{"formula": "KBH4", "sg": "P42/nmc", "xc": "r2SCAN", "net spin moment [μB/atom]": 0.00}
{"formula": "In₃PTe₃", "sg": "Pmn2₁, orthorhombic", "case": "(110) surface plane", "xc": "r2SCAN+rVV10", "ionization energy [eV]": 5.62}
{"formula": "SrAg₄Ge₂", "sg": "Cmmm, orthorhombic", "case": "(151) surface plane", "xc": "r2SCAN", "surface energy γ [J/m^2]": 0.82}
{"formula": "MgIn2S4", "sg": "Fd-3m", "xc": "strained cells' stresses (r2SCAN+rVV10)", "longitudinal elastic constant c_l (input to AMSET) [GPa]": 111}